Relaxed structures from a DFT study of the C vacancy at the Si core of the Frank partial of vacancy type in SiC (P63mc)

They can include metastable forms and reference structures, such as a clean host or a free molecule. Learned potentials proposed many of the starting structures, and made any amorphous part.

The defect in the dipole's cell (C359Si360, charge -1, net moment 1 μB), relaxed in r2SCAN:
719
Lattice="15.9459 -19.0004 0.0069 16.0182 19.0004 0.1043 0 0 12.3107" pbc="T T T"
Si 21.268 -10.879 0.046
C 15.939 -9.07 0.033
Si 19.475 -8.427 0.047
C 14.196 -6.486 0.047
C 21.254 -8.99 0.053
Si 24.799 -8.028 0.07
C 19.481 -6.54 0.064
C 24.799 -6.157 0.071
Si 15.983 -5.927 0.06
Si 21.234 -5.851 0.068
C 16.028 -4.058 0.087
C 21.246 -3.986 0.08
C 10.706 -3.709 0.063
Si 17.792 -3.434 0.087
Si 12.546 -3.337 0.091
Si 22.968 -3.272 0.075
C 17.869 -1.564 0.108
C 23.128 -1.366 0.078
Si 16.13 -0.939 0.126
Si 21.347 -0.723 0.094
C 16.124 0.925 0.144
Si 19.598 1.469 0.117
C 8.989 2.866 0.117
C 14.298 3.409 0.142
C 19.537 3.357 0.11
Si 10.734 3.749 0.145
Si 21.297 3.905 0.1
Si 16.04 4.052 0.125
C 10.69 5.608 0.11
Si 7.12 5.751 0.067
C 21.296 5.792 0.092
C 16.015 5.925 0.106
Si 12.46 6.378 0.11
Si 17.781 6.554 0.098
C 7.13 7.659 0.066
C 12.469 8.256 0.094
C 17.773 8.45 0.086
Si 10.661 8.689 0.087
Si 15.997 9.073 0.087
C 10.664 10.571 0.073
C 12.686 -1.511 0.165
Si 10.977 -0.87 0.221
Si 14.39 1.549 0.177
C 11.039 0.919 0.278
Si 9.22 1.024 0.391
Si 6.354 0.229 1.228
C 7.997 -3.322 1.41
Si 4.456 -2.309 1.43
C 4.493 -0.359 1.359
C 16.79 -16.752 1.492
C 18.624 -14.199 1.529
C 13.243 -14.033 1.523
Si 15.038 -13.486 1.528
C 15.048 -11.566 1.55
C 9.734 -11.103 1.532
Si 13.291 -10.821 1.545
C 7.947 -8.395 1.51
Si 11.515 -8.149 1.545
C 6.165 -5.681 1.484
Si 7.97 -5.229 1.469
C 2.629 -2.905 1.463
Si 0.791 0.323 1.456
C 6.351 2.286 1.483
Si 2.668 2.878 1.483
Si 20.41 -13.515 1.552
C 20.406 -11.585 1.577
Si 18.612 -10.992 1.565
C 18.601 -9.092 1.581
C 13.269 -8.928 1.558
C 23.926 -8.74 1.606
Si 16.833 -8.452 1.577
Si 22.12 -8.295 1.596
C 16.846 -6.562 1.597
C 22.116 -6.427 1.604
C 11.519 -6.266 1.558
Si 18.613 -5.926 1.604
Si 13.339 -5.832 1.588
Si 23.862 -5.69 1.606
C 18.649 -4.051 1.621
C 13.395 -3.983 1.626
C 23.831 -3.87 1.607
Si 15.18 -3.418 1.631
Si 20.402 -3.37 1.61
Si 9.815 -3.013 1.605
Si 25.481 -2.948 1.607
C 29.111 -2.931 1.605
C 20.495 -1.495 1.622
Si 24.209 -1.061 1.616
C 30.902 -0.306 1.588
C 25.297 0.471 1.594
Si 27.198 0.533 1.597
C 27.381 2.527 1.614
Si 29.196 3.028 1.611
Si 8.038 3.31 1.63
Si 23.903 3.782 1.629
Si 18.664 4.022 1.648
C 8.032 5.222 1.617
C 23.938 5.633 1.624
C 18.654 5.905 1.63
Si 25.762 5.995 1.629
Si 9.779 6.102 1.642
Si 15.13 6.534 1.643
Si 20.432 6.474 1.625
C 9.799 7.986 1.628
Si 7.984 8.382 1.608
C 15.125 8.42 1.628
C 20.425 8.367 1.618
Si 23.997 8.712 1.623
Si 13.332 8.944 1.629
Si 18.663 9.062 1.62
C 13.32 10.844 1.615
C 18.645 10.965 1.61
Si 11.511 11.309 1.611
Si 22.204 11.406 1.608
Si 16.862 11.628 1.611
C 11.495 13.224 1.605
C 16.843 13.551 1.599
Si 13.218 14.094 1.603
Si 18.639 14.169 1.589
Si 14.972 16.756 1.588
C 15.272 -1.555 1.666
Si 13.546 -0.916 1.7
Si 18.726 -0.944 1.652
C 13.563 0.926 1.726
C 18.71 0.914 1.66
Si 16.968 1.557 1.668
C 11.68 3.323 1.693
C 22.118 3.28 1.657
C 16.906 3.431 1.659
Si 13.412 3.99 1.677
C 13.374 5.842 1.651
C 9.946 -1.18 1.79
Si 11.825 1.507 1.789
Si 22.381 1.438 1.909
C 8.761 -0.07 2.041
C 7.281 -0.563 2.611
Si 7.179 -2.514 2.905
Si 3.566 0.304 2.934
C 14.05 -16.69 3.042
Si 15.878 -16.098 3.038
Si 8.848 -7.855 3.049
C 8.832 -5.954 3.025
Si 5.313 -4.954 3.016
C 5.345 -3.007 2.978
C 1.722 -0.326 2.981
C 3.59 2.237 3.012
Si 5.406 2.909 3.032
C 15.921 -14.17 3.063
Si 17.718 -13.554 3.072
Si 12.394 -13.291 3.066
C 17.723 -11.634 3.098
C 12.393 -11.377 3.082
Si 15.947 -10.967 3.093
Si 21.268 -10.879 3.124
Si 10.641 -10.573 3.073
C 15.938 -9.071 3.109
C 21.254 -8.991 3.129
C 10.603 -8.679 3.078
Si 14.18 -8.365 3.104
Si 19.476 -8.429 3.124
Si 24.799 -8.028 3.146
C 14.195 -6.487 3.124
C 19.481 -6.541 3.14
C 24.797 -6.157 3.145
Si 15.982 -5.928 3.138
Si 21.234 -5.851 3.142
Si 10.66 -5.574 3.096
Si 26.517 -5.249 3.149
C 10.707 -3.709 3.14
C 26.483 -3.319 3.147
Si 28.156 -2.322 3.143
C 28.073 -0.266 3.138
Si 29.962 0.356 3.132
Si 24.507 1.283 3.124
C 5.387 4.874 3.084
Si 7.121 5.751 3.144
C 7.13 7.659 3.144
C 21.305 10.835 3.148
Si 19.541 11.577 3.146
C 14.148 13.495 3.143
C 19.529 13.5 3.131
Si 15.929 14.187 3.137
C 15.905 16.116 3.125
Si 17.728 16.749 3.106
C 16.028 -4.059 3.165
C 21.246 -3.983 3.151
Si 17.793 -3.438 3.165
Si 12.546 -3.336 3.169
Si 22.988 -3.298 3.153
C 17.864 -1.569 3.187
C 12.687 -1.511 3.242
C 23.146 -1.408 3.159
Si 16.128 -0.937 3.202
Si 21.343 -0.908 3.191
C 16.121 0.928 3.211
Si 14.387 1.549 3.249
Si 19.53 1.539 3.215
C 8.989 2.866 3.194
C 24.741 3.117 3.167
Si 26.565 3.335 3.161
C 14.296 3.41 3.217
C 19.495 3.408 3.194
Si 10.734 3.749 3.222
Si 21.261 3.954 3.186
Si 16.038 4.052 3.199
C 26.621 5.26 3.165
C 10.691 5.608 3.188
C 21.286 5.825 3.168
C 16.015 5.925 3.181
Si 23.083 6.313 3.165
Si 12.461 6.378 3.187
Si 17.781 6.556 3.171
C 23.081 8.193 3.161
C 12.47 8.256 3.171
C 17.774 8.451 3.16
Si 10.662 8.689 3.165
Si 21.326 8.94 3.157
Si 15.997 9.073 3.164
C 10.664 10.57 3.15
C 15.977 10.977 3.152
Si 14.177 11.554 3.152
Si 10.977 -0.87 3.298
C 21.231 0.905 3.268
C 11.039 0.919 3.354
Si 9.22 1.024 3.468
Si 6.354 0.229 4.306
C 4.493 -0.359 4.436
Si 7.97 -5.229 4.546
C 7.997 -3.321 4.488
C 2.629 -2.905 4.54
Si 4.456 -2.309 4.508
Si 0.789 0.323 4.534
C 16.789 -16.753 4.57
C 18.624 -14.199 4.607
C 13.243 -14.034 4.601
Si 15.038 -13.487 4.607
Si 20.41 -13.515 4.63
C 15.049 -11.567 4.628
C 9.736 -11.099 4.61
Si 18.612 -10.993 4.643
Si 13.292 -10.82 4.624
C 13.269 -8.927 4.637
C 7.947 -8.393 4.588
Si 11.515 -8.148 4.623
C 11.519 -6.265 4.636
C 6.165 -5.681 4.562
C 6.351 2.286 4.561
Si 2.667 2.878 4.561
C 20.406 -11.585 4.654
C 18.601 -9.093 4.658
C 23.926 -8.74 4.683
Si 16.831 -8.455 4.655
Si 22.119 -8.297 4.673
C 16.843 -6.567 4.675
C 22.116 -6.429 4.68
Si 18.609 -5.936 4.682
Si 13.339 -5.832 4.665
Si 23.864 -5.698 4.686
C 18.64 -4.067 4.701
C 13.395 -3.982 4.703
C 23.838 -3.882 4.69
Si 15.18 -3.418 4.708
Si 20.39 -3.405 4.7
Si 9.816 -3.012 4.683
Si 25.485 -2.952 4.69
C 29.108 -2.93 4.682
C 15.271 -1.554 4.742
C 20.473 -1.554 4.717
Si 24.212 -1.071 4.694
Si 18.72 -0.939 4.726
C 30.897 -0.306 4.666
C 25.269 0.474 4.679
Si 27.183 0.532 4.679
C 18.657 0.922 4.737
C 27.381 2.525 4.693
Si 29.194 3.026 4.691
Si 8.039 3.31 4.708
C 22.102 3.348 4.725
C 16.892 3.436 4.741
Si 23.893 3.786 4.704
Si 18.643 4.047 4.729
C 8.032 5.221 4.695
C 23.941 5.642 4.701
C 13.375 5.842 4.728
C 18.645 5.924 4.714
Si 25.762 5.999 4.706
Si 9.78 6.102 4.72
Si 15.131 6.534 4.72
Si 20.424 6.491 4.706
C 9.8 7.986 4.705
Si 7.985 8.382 4.685
C 15.126 8.421 4.706
C 20.422 8.378 4.697
Si 23.998 8.714 4.7
Si 13.332 8.944 4.707
Si 18.661 9.066 4.698
C 13.32 10.844 4.693
C 18.644 10.967 4.688
Si 11.511 11.309 4.688
Si 22.203 11.406 4.685
Si 16.86 11.629 4.689
C 11.494 13.224 4.682
C 16.842 13.552 4.677
Si 13.216 14.094 4.681
Si 18.639 14.169 4.667
Si 14.97 16.756 4.665
Si 13.546 -0.915 4.777
C 13.563 0.927 4.802
Si 22.164 1.486 4.804
Si 16.939 1.558 4.753
C 11.679 3.323 4.771
Si 13.412 3.99 4.754
C 9.948 -1.179 4.868
Si 11.825 1.508 4.866
C 8.762 -0.07 5.118
C 7.282 -0.563 5.689
Si 7.18 -2.514 5.983
Si 3.566 0.304 6.011
C 14.051 -16.69 6.12
Si 15.878 -16.098 6.116
C 15.922 -14.171 6.141
Si 17.718 -13.554 6.15
Si 12.388 -13.297 6.143
Si 8.848 -7.855 6.127
C 8.832 -5.953 6.103
Si 5.313 -4.954 6.094
C 5.346 -3.007 6.056
C 1.721 -0.326 6.058
C 3.59 2.237 6.09
Si 5.406 2.909 6.11
C 17.723 -11.634 6.176
C 12.391 -11.381 6.159
Si 15.947 -10.968 6.171
Si 21.268 -10.88 6.202
Si 10.641 -10.571 6.151
C 15.938 -9.072 6.188
C 21.255 -8.991 6.208
C 10.603 -8.678 6.156
Si 14.18 -8.364 6.182
Si 19.475 -8.431 6.203
Si 24.799 -8.03 6.225
C 14.195 -6.487 6.202
C 19.48 -6.546 6.219
C 24.798 -6.161 6.226
Si 15.981 -5.929 6.216
Si 21.236 -5.861 6.224
Si 10.66 -5.573 6.175
Si 26.518 -5.251 6.228
C 16.026 -4.06 6.243
C 21.249 -4.001 6.235
C 10.707 -3.708 6.218
Si 17.79 -3.439 6.242
Si 12.547 -3.336 6.247
Si 22.986 -3.304 6.231
C 26.486 -3.325 6.228
Si 28.154 -2.323 6.222
C 23.14 -1.414 6.234
C 28.064 -0.266 6.218
Si 29.958 0.356 6.21
Si 24.407 1.269 6.213
C 24.71 3.097 6.237
Si 26.545 3.318 6.234
C 5.387 4.874 6.161
C 26.611 5.248 6.242
Si 7.121 5.751 6.222
C 21.281 5.841 6.247
Si 23.083 6.318 6.241
C 7.131 7.659 6.222
C 23.081 8.197 6.239
C 12.471 8.256 6.249
C 17.772 8.457 6.241
Si 10.663 8.688 6.242
Si 21.326 8.943 6.236
Si 15.996 9.075 6.243
C 10.664 10.57 6.228
C 21.305 10.837 6.226
C 15.976 10.979 6.23
Si 14.176 11.555 6.23
Si 19.54 11.578 6.224
C 14.147 13.496 6.221
C 19.529 13.5 6.209
Si 15.928 14.187 6.215
C 15.904 16.116 6.203
Si 17.727 16.748 6.184
C 17.86 -1.568 6.263
C 12.688 -1.51 6.321
Si 16.125 -0.935 6.281
Si 21.336 -0.909 6.252
C 16.106 0.929 6.298
C 21.187 0.908 6.273
Si 19.493 1.544 6.276
Si 14.379 1.55 6.332
C 8.99 2.866 6.272
C 14.291 3.41 6.297
C 19.487 3.418 6.266
Si 10.735 3.748 6.3
Si 21.255 3.975 6.256
Si 16.032 4.054 6.28
C 10.692 5.607 6.266
C 16.013 5.928 6.261
Si 12.462 6.377 6.265
Si 17.777 6.564 6.253
Si 10.978 -0.869 6.376
C 11.042 0.919 6.433
Si 9.222 1.025 6.546
Si 6.354 0.229 7.383
C 4.493 -0.359 7.514
C 16.789 -16.753 7.648
C 6.165 -5.681 7.64
Si 7.97 -5.229 7.624
C 7.997 -3.321 7.566
C 2.629 -2.905 7.618
Si 4.456 -2.309 7.585
Si 0.789 0.323 7.611
C 6.351 2.286 7.639
Si 2.667 2.878 7.638
C 18.623 -14.199 7.685
C 13.243 -14.034 7.679
Si 15.038 -13.487 7.684
Si 20.41 -13.515 7.708
C 15.049 -11.567 7.706
C 20.406 -11.585 7.732
C 9.736 -11.099 7.686
Si 18.612 -10.993 7.721
Si 13.291 -10.82 7.701
C 18.601 -9.093 7.737
C 13.269 -8.928 7.714
Si 16.831 -8.455 7.732
C 7.947 -8.393 7.666
Si 11.515 -8.148 7.701
C 11.519 -6.265 7.714
Si 13.338 -5.832 7.743
C 30.896 -0.306 7.742
Si 18.639 14.169 7.745
Si 14.97 16.756 7.743
C 23.926 -8.74 7.763
Si 22.12 -8.297 7.753
C 16.843 -6.567 7.752
C 22.116 -6.43 7.764
Si 18.609 -5.936 7.759
Si 23.864 -5.698 7.766
C 18.64 -4.067 7.777
C 13.395 -3.982 7.782
C 23.838 -3.882 7.77
Si 15.18 -3.418 7.787
Si 20.39 -3.405 7.775
Si 9.816 -3.012 7.76
Si 25.484 -2.95 7.767
C 29.108 -2.93 7.761
C 15.271 -1.554 7.823
C 20.472 -1.555 7.785
Si 24.209 -1.069 7.769
Si 18.719 -0.939 7.799
C 25.262 0.475 7.76
Si 27.179 0.531 7.762
C 18.654 0.922 7.815
Si 22.16 1.485 7.754
Si 16.937 1.558 7.833
C 27.38 2.524 7.768
Si 29.193 3.026 7.766
Si 8.039 3.31 7.786
C 22.1 3.349 7.787
C 16.891 3.436 7.819
Si 23.891 3.784 7.775
Si 13.412 3.99 7.835
Si 18.642 4.048 7.803
C 8.032 5.221 7.773
C 23.941 5.641 7.779
C 13.375 5.842 7.808
C 18.645 5.924 7.794
Si 25.761 5.999 7.782
Si 9.78 6.102 7.797
Si 15.131 6.534 7.8
Si 20.424 6.492 7.787
C 9.8 7.986 7.783
Si 7.985 8.382 7.763
C 15.126 8.421 7.785
C 20.422 8.379 7.778
Si 23.998 8.714 7.778
Si 13.332 8.944 7.785
Si 18.661 9.066 7.779
C 13.32 10.844 7.771
C 18.644 10.968 7.767
Si 11.511 11.309 7.767
Si 22.203 11.406 7.764
Si 16.86 11.629 7.767
C 11.494 13.224 7.762
C 16.842 13.552 7.754
Si 13.216 14.094 7.759
C 9.948 -1.179 7.945
Si 13.546 -0.915 7.857
C 13.564 0.927 7.887
Si 11.826 1.508 7.947
C 11.679 3.323 7.851
C 8.762 -0.07 8.196
C 7.282 -0.563 8.766
C 5.346 -3.007 9.133
Si 7.179 -2.514 9.06
C 1.722 -0.326 9.135
Si 3.566 0.304 9.088
C 14.05 -16.69 9.197
Si 15.877 -16.098 9.194
C 15.921 -14.171 9.219
Si 17.718 -13.554 9.228
Si 12.393 -13.292 9.221
C 12.393 -11.378 9.237
Si 15.947 -10.967 9.249
Si 10.641 -10.573 9.228
C 10.603 -8.679 9.234
Si 8.848 -7.855 9.205
C 8.832 -5.954 9.181
Si 5.313 -4.954 9.172
C 3.59 2.237 9.167
Si 5.406 2.909 9.188
C 5.387 4.874 9.239
C 17.722 -11.634 9.254
Si 21.268 -10.88 9.28
C 15.938 -9.071 9.266
C 21.254 -8.991 9.287
Si 14.18 -8.365 9.26
Si 19.476 -8.429 9.281
Si 24.799 -8.028 9.305
C 14.195 -6.487 9.28
C 19.481 -6.541 9.297
C 24.798 -6.157 9.307
Si 15.981 -5.929 9.293
Si 21.234 -5.852 9.305
Si 10.66 -5.574 9.252
Si 26.517 -5.249 9.307
C 16.027 -4.06 9.321
C 21.246 -3.984 9.318
C 10.707 -3.709 9.296
Si 17.792 -3.438 9.32
Si 12.546 -3.336 9.325
Si 22.987 -3.298 9.309
C 26.483 -3.32 9.308
Si 28.155 -2.322 9.301
C 17.864 -1.569 9.339
C 23.144 -1.407 9.31
Si 21.339 -0.909 9.312
C 28.07 -0.267 9.298
Si 29.961 0.356 9.288
C 21.216 0.904 9.276
Si 24.487 1.282 9.316
Si 19.521 1.541 9.334
C 8.989 2.866 9.35
C 24.737 3.116 9.306
Si 26.562 3.332 9.307
C 19.492 3.41 9.338
Si 21.258 3.957 9.324
C 26.619 5.258 9.32
C 10.691 5.608 9.344
Si 7.121 5.751 9.3
C 21.285 5.828 9.327
C 16.015 5.926 9.342
Si 23.082 6.313 9.316
Si 12.461 6.378 9.343
Si 17.781 6.557 9.335
C 7.13 7.659 9.299
C 23.081 8.193 9.317
C 12.47 8.256 9.327
C 17.774 8.452 9.322
Si 10.662 8.689 9.32
Si 21.326 8.941 9.316
Si 15.997 9.073 9.322
C 10.664 10.57 9.306
C 21.305 10.836 9.305
C 15.977 10.977 9.308
Si 14.177 11.554 9.308
Si 19.541 11.577 9.303
C 14.148 13.495 9.298
C 19.529 13.5 9.286
Si 15.929 14.187 9.292
C 15.905 16.115 9.28
Si 17.727 16.748 9.261
C 12.687 -1.511 9.399
Si 16.128 -0.937 9.361
C 16.12 0.928 9.386
Si 14.387 1.55 9.416
C 14.296 3.41 9.378
Si 10.735 3.748 9.378
Si 16.038 4.052 9.361
Si 10.977 -0.87 9.454
C 11.04 0.919 9.512
Si 9.22 1.024 9.624
Si 6.354 0.229 10.46
C 7.997 -3.322 10.644
C 4.493 -0.359 10.591
Si 22.377 1.444 10.618
C 16.79 -16.752 10.725
C 7.947 -8.395 10.744
C 6.165 -5.681 10.718
Si 7.97 -5.229 10.702
C 2.629 -2.905 10.696
Si 4.456 -2.309 10.663
Si 0.791 0.323 10.688
C 6.351 2.286 10.716
Si 2.668 2.878 10.716
C 18.624 -14.199 10.762
C 13.243 -14.034 10.757
Si 15.038 -13.486 10.762
Si 20.41 -13.515 10.785
C 15.048 -11.567 10.784
C 20.406 -11.585 10.81
C 9.734 -11.103 10.764
Si 18.612 -10.992 10.799
Si 13.29 -10.821 10.78
C 18.601 -9.092 10.814
C 13.269 -8.928 10.793
C 23.926 -8.74 10.84
Si 16.833 -8.452 10.81
Si 22.12 -8.296 10.83
Si 11.515 -8.149 10.778
C 16.846 -6.563 10.83
C 22.116 -6.428 10.841
C 11.519 -6.266 10.792
Si 18.613 -5.927 10.837
Si 13.339 -5.832 10.821
Si 23.862 -5.69 10.846
Si 9.815 -3.013 10.838
C 29.111 -2.931 10.837
Si 24.21 -1.063 10.847
C 30.902 -0.305 10.82
C 25.293 0.472 10.849
Si 27.195 0.533 10.845
C 27.38 2.526 10.847
Si 29.195 3.027 10.846
C 22.116 3.285 10.85
Si 23.903 3.783 10.849
Si 7.984 8.382 10.841
C 13.32 10.844 10.849
C 18.645 10.965 10.844
Si 11.511 11.309 10.844
Si 22.204 11.406 10.842
Si 16.862 11.628 10.844
C 11.495 13.224 10.838
C 16.843 13.551 10.832
Si 13.217 14.094 10.836
Si 18.639 14.169 10.822
Si 14.972 16.756 10.82
C 18.649 -4.052 10.856
C 13.395 -3.983 10.859
C 23.831 -3.871 10.853
Si 15.18 -3.418 10.864
Si 20.4 -3.372 10.865
Si 25.481 -2.95 10.85
C 15.272 -1.555 10.9
C 20.493 -1.499 10.879
Si 13.546 -0.916 10.934
Si 18.725 -0.944 10.872
C 18.704 0.914 10.893
Si 16.965 1.558 10.919
Si 8.039 3.31 10.863
C 11.68 3.323 10.928
C 16.906 3.431 10.901
Si 13.412 3.99 10.913
Si 18.663 4.024 10.885
C 8.032 5.222 10.851
C 23.938 5.634 10.856
C 13.374 5.842 10.885
C 18.654 5.906 10.877
Si 25.762 5.995 10.859
Si 9.779 6.102 10.875
Si 15.13 6.534 10.878
Si 20.432 6.475 10.869
C 9.799 7.986 10.861
C 15.125 8.42 10.863
C 20.425 8.368 10.858
Si 23.997 8.712 10.856
Si 13.332 8.944 10.863
Si 18.663 9.063 10.857
C 9.947 -1.18 11.023
C 13.563 0.926 10.964
Si 11.826 1.507 11.025
C 8.761 -0.07 11.274
C 7.281 -0.563 11.844
Si 7.179 -2.514 12.138
Si 5.313 -4.954 12.25
C 5.345 -3.007 12.211
C 1.722 -0.326 12.213
Si 3.566 0.304 12.166
C 3.59 2.237 12.245
C 14.053 -16.689 12.275
Si 15.879 -16.097 12.271
C 15.922 -14.17 12.296
Si 17.718 -13.554 12.305
Si 12.386 -13.301 12.299
C 17.723 -11.634 12.331
C 12.387 -11.384 12.315
Si 15.948 -10.966 12.327
Si 10.639 -10.574 12.306
C 10.602 -8.68 12.311
Si 14.181 -8.364 12.337
Si 8.848 -7.856 12.282
C 8.832 -5.954 12.258
Si 10.66 -5.574 12.33
Si 5.406 2.909 12.265
C 5.387 4.874 12.317
Si 17.728 16.749 12.339
Si 26.519 -5.249 12.384
C 26.488 -3.321 12.383
Si 28.16 -2.322 12.377
C 28.085 -0.266 12.374
Si 29.968 0.355 12.365
Si 24.439 1.242 12.378
C 24.701 3.078 12.392
Si 26.547 3.311 12.389
C 26.606 5.241 12.398
Si 23.084 6.308 12.396
C 23.08 8.189 12.394
Si 21.327 8.94 12.392
C 21.306 10.835 12.382
C 15.977 10.977 12.386
Si 14.177 11.554 12.385
Si 19.541 11.577 12.38
C 14.149 13.495 12.376
C 19.529 13.5 12.364
Si 15.93 14.186 12.37
C 15.905 16.115 12.358
